First-principles data

At the DFT-PBEsol level, the (100) surface of Rh2In5 (C2/m) (13.2 Å film) shows an E_surf of 1.11 J m-2. At the DFT-PBEsol level, Bi substituting for Al (next to 5 Al and 6 Cu) in η2-AlCu (C2/m) (1 in 15) shows a DOS near EF (about ±0.4 eV) of 0.248 states/eV per atom. At the DFT (r2SCAN) level, Pd8InGa2 (Immm) shows a volume of 15.5 Å³/atom. At the PBEsol+DMFT level, a Mg dopant on a Pt site (MgPt) in LT-TiPtGe (1 of 8 replaced) shows a largest persistent d-electron local moment in the paramagnet of 0.399 Bohr magnetons and a maximum instantaneous local moment of a d shell of 1.626 Bohr magnetons. According to DFT-PBEsol, Hf4SnGe (P4/mcc) has a minimum optical phonon frequency ω_min at the Γ point (imaginary modes negative) of 61.13 cm-1. At the DFT (LDA) level, ScPd2AgGa2 (P-3m1) shows a DOS near EF (about ±0.2 eV) of 0.440 states/eV per atom. According to PBEsol+D3, CdZnSSe(1 0 0) (Pmn21) (14.2 Å thick film) has a CBM depth below vacuum of 4.03 eV. According to DFT-PBEsol, a neutral Al vacancy (site 2 of 3) in In3GaAl3N7 (R3m) (42-atom cell) (remark: doubtful: the moment doesn't fit the electron count, so bands are partly filled on this k-mesh) has a M_tot per cell of 2.75 Bohr magnetons and a largest atomic spin magnetic moment of 0.513 Bohr magnetons. According to r2SCAN+SOC, La3ZnIn2 (P-3m1) (remark: doubtful: it includes the strain energy of another functional's geometry) has an E_form of -0.53 eV per atom. At the DFT (r2SCAN) level, Cu2HgSnS2Te2 (Fmm2) shows a unit-cell parameter a of 8.379 angstrom, a unit-cell parameter b of 8.393 angstrom and a lattice constant c of 11.66 angstrom. According to AM05, a Li dopant on an Ag site (LiAg) (next to 3 Ag, 12 Au and 1 Sr) in SrAu8Ag3 (Cm) (1 of 9 replaced) (remark: doubtful: it includes the strain energy of another functional's geometry) has an energy of substitution of -0.80 eV. At the DFT-PBEsol level, an Ag dopant on a Ga site (AgGa) in gallium monophosphide (1 of 27 replaced) (remark: doubtful: the moment doesn't fit the electron count, so bands are partly filled on this k-mesh) shows a calculated max. energy gap near EF of 1.139 eV and a calculated electronic gap between occupied and empty levels of 0.000 eV. When undoped GaP (sphalerite, F-43m) is measured, the band gap is 2.24 eV (298 K). At the DFT-PBEsol level, Y2C3N6 (C2/m) (remark: doubtful) shows a directionally averaged hole effective mass (harmonic mean) of 1.456 mₑ. At the PET-OMAD-S (machine-learned potential) level, a neutral La vacancy (VLa) in La4Sn3 (I-43d) (Sn-rich case, periodic cell with 28 atoms) shows a formation enthalpy of 1.00 eV. According to DFT-PBEsol, a (101) film of Sc3CuAl2 (about 12 Å thick ({310} on the underlying cubic axes)) has a unit-cell parameter a of 3.202 angstrom, a unit-cell parameter b of 11.10 angstrom, a ⟨dNN⟩ of 2.755 angstrom and a vertical height h between the lowest and highest atoms of 11.20 angstrom. At the DFT-PBEsol level, a Zn dopant on a Ga site (ZnGa) (site 1 of 3) in Ga3Al5N7As (Cm) (1 of 6 replaced) (remark: doubtful: the cell isn't fully relaxed) shows a DOS near EF (about ±0.4 eV) of 0.025 states/eV per atom.